Simulation summary

1. TbNiBC in P4/nmm, No. 129: r2SCAN modulus of rigidity 93.6 GPa, Young's modulus E 237 GPa, ν 0.27, D_calc 8.24 g/cm³, bulk modulus (K) 170 GPa, universal anisotropy index (5G_V/GR + KV/KR − 6) 0.23
2. potassium lanthanum ferrocyanide in P-31c, No. 163, Fe-57 Moessbauer spectrometry: r2SCAN δIS (Fe, rel. to α-Fe) -0.23 mm/s, nuclear quadrupole splitting of Fe -0.05 mm/s, main component Vzz of the EFG tensor at Fe -0.32 ×10²¹ V/m², quadrupole asymmetry parameter for iron 0.00
3. HgBiSb in P2_1/m, No. 11: r2SCAN+rVV10 incompressibility 17 GPa
4. Sr2CuCrO3S in P4/nmm, No. 129: r2SCAN mean net atomic charge of Sr from Bader analysis 1.56 e, mean net atomic charge of Cu from Bader analysis 0.43 e, mean net atomic charge of Cr from Bader analysis 1.75 e, mean net atomic charge of O from Bader analysis -1.37 e, mean net atomic charge of S from Bader analysis -1.18 e